Computed values

Compound & Space group & Theory & RPBE adsorption energy difference E_ads(C) − E_ads(O) [eV] \\
\hline
Hf2NiAl3 & R-3m & RPBE & 3.92 \\